Calculated properties

[DFT-PBEsol] (010) HgSnS surface [P21/m, monoclinic], film thickness 11.9 Å: mean distance to the nearest neighbour = 2.672 Å, distance between the film's outermost nuclei = 10.02 Å, shortest distance between two atoms = 2.503 Å
[optB88-vdW] (110) MoGaO4 surface [I41md, tetragonal], film thickness 6.9 Å (remark: doubtful): work function = 5.27 eV
[DFT-HSE06] CrPd6Ga [P4/mmm, tetragonal], substitutional Pt on the Pd site (next to 4 Cr and 8 Pd), 1 of 24 replaced (remark: doubtful: the cell isn't fully relaxed): density of states within about 0.4 eV of the Fermi level = 0.573 states/eV per atom, spin polarisation near the Fermi level = 30.88 %, net spin moment of the cell = 11.1 μB, largest spin moment on one atom = 3.604 μB
[MACE-MPA-0 (machine-learned potential)] HfCuZn [P-6m2]: volume = 16.1 Å³/atom
[DFT-r2SCAN] (10-10) CdGa2HfO6 surface [P-3m1, trigonal], film thickness 5.9 Å: surface energy = 0.67 J/m2
[DFT-r2SCAN] Ni3CuAl3 [R3m], (11-20) surface, 6.7 Å film (remark: doubtful: it includes the strain energy of another functional's geometry): surface energy = 1.52 J/m2
[WC] γ-Ba4Ta2O9 [P63/m, hexagonal], substitutional Sr on the Ta site, 1 of 4 replaced: calculated widest gap near the Fermi level = 2.269 eV, calculated gap between filled and empty levels = 0.451 eV
[MS-PBEl] (100) YFe4As2 surface [P42/mnm, tetragonal], film thickness 10.7 Å: density of states within about 0.2 eV of the Fermi level = 0.676 states/eV per atom, spin polarisation near the Fermi level = -1.51 %, largest spin moment on one atom = 2.581 μB
[MACE-MPA-0 (machine-learned potential)] WPt9In2 [P4/mmm, tetragonal], neutral missing In atom, supercell size: 24 atoms, reference: pure elements: formation energy = 2.35 eV
[DFT-r2SCAN] Sc2NbSi2 [P4/mbm, tetragonal], substitutional Zr on the Nb site, 1 of 6 replaced: density of states within about 0.4 eV of the Fermi level = 0.771 states/eV per atom
[vdW-DF-cx] La3Pt2Si4 [C2/m, monoclinic] (remark: doubtful: it includes the strain energy of another functional's geometry): formation energy = -1.03 eV/atom
[r2SCAN+SOC] LaYAgCu [F-43m, cubic]: formation energy = -0.20 eV/atom
[HSEsol] (11-20) CoNi3 surface [P-6m2, hexagonal], film thickness 4.9 Å (remark: doubtful: it includes the strain energy of another functional's geometry): surface energy = 2.01 J/m2
[DFT-HSE06] Sn4Ge9Si3 [P1], Ga substituting for Ge (site 7 of 9), 1 in 18: calculated gap between filled and empty levels = 0.000 eV
[optB88-vdW] VW2B2 [P4/mbm, tetragonal], substitutional Ti on the vanadium site, 1 of 6 replaced: density of states within about 0.4 eV of the Fermi level = 0.451 states/eV per atom
[DFT (LDA)] Ba2CN2Br2 [C2/m, monoclinic]: mean electron effective mass = 0.41 m_e
[DFT-HSE06] TlHgAsS3 [Cmce, orthorhombic], substitutional Au on the Hg site, 1 of 4 replaced (remark: doubtful: it includes the strain energy of another functional's geometry): substitution energy = 1.23 eV
[DFT-HSE06] Ir3Ni [P-6m2, hexagonal]: density of states within about 0.4 eV of the Fermi level = 0.900 states/eV per atom
[HISS] NiHg4 [Im-3m, cubic], neutral missing Ni atom, 25-site supercell: density of states within about 0.4 eV of the Fermi level = 0.292 states/eV per atom
[DFT-r2SCAN] Fe5Pd7 [C2/m], (100) surface, 6.6 Å film: calculated band gap = 0.00 eV
[PET-OMAD-S (machine-learned potential)] Ta3Nb3AsP5 [P1, triclinic], neutral Nb on the P site (site 2 of 5), supercell size: 48 atoms, reference: pure elements: formation energy = 4.51 eV
[r2SCAN+D3(BJ)] InGa3Al2P6 [C222, orthorhombic], neutral Ga on the Al site, supercell size: 24 atoms, reference: pure elements: formation energy = 0.42 eV
[DFT-HSE06] VPt2Pd6 [Fmmm, orthorhombic]: density of states within about 0.2 eV of the Fermi level = 0.657 states/eV per atom
[DFT-r2SCAN] Sr3As2 [P-3m1], (0001) surface, 6.7 Å film: electron affinity = 1.64 eV